{"formula": "hydroxylated anatase TiO2(001), with 4.7 terminal OH per nm²", "case": "surface O atom (bonded to Ti, and to Ti of the adsorbate; accepting an H bond from O; 0.3 Å below the adsorbate-free surface's top heavy atom) beside the adsorbed product of the step O-H* + O-Ti(NMe2)3* → (O)2Ti(NMe2)2* + HNMe2 (earlier: Ti(NMe2)4 binds at O-H and loses NMe2 as HNMe2), coverage 0.78 per nm²", "xc": "r2SCAN on r2SCAN+rVV10 geometries", "remark": "the real surface's full reconstruction is left out; the product may have lower forms", "Bader charge of O (ground state) [e]": -1.17, "Bader charge of O (with the core hole, counting its charge) [e]": -0.74}
{"formula": "amorphous Ti42Si8N50", "xc": "DFT (r2SCAN)", "remark": "not checked against measurements; a learned potential made the glass", "density [g/cm³]": 4.37, "rough bulk modulus [GPa]": 180}
{"formula": "gas-phase ion-pair dissociation e⁻ + BiF₂ → BiF⁺ + F⁻ + e⁻", "xc": "PBE0-D3(BJ)//ωB97X-D3(BJ)", "remark": "not checked against measurements", "thermochemical threshold energy at 0 K [eV]": 8.92}
{"formula": "β-trisilicon tetranitride", "case": "manganese replacing silicon (Mn_Si)", "xc": "DFT (r2SCAN)", "local moment on the Mn atom (charge -1, in its PAW sphere) [μB]": 3.48, "local moment on the Mn atom (charge -2, in its PAW sphere) [μB]": 4.24}